Calculated properties

Calculations on As1 B5 N2 P2 (space group I$\bar{4}$m2) (-3% uniaxial deformation along [001]) with hybrid DFT (HSE06) yield a mean ε$_{trans}$ of 0.677 %.